Compound; Space group; Case; Functional; Density of states within about 0.2 eV of the Fermi level [states/eV per atom]
LaNi2Ge; #63; (001) plane strained biaxially by -0.8%; HSE; 0.569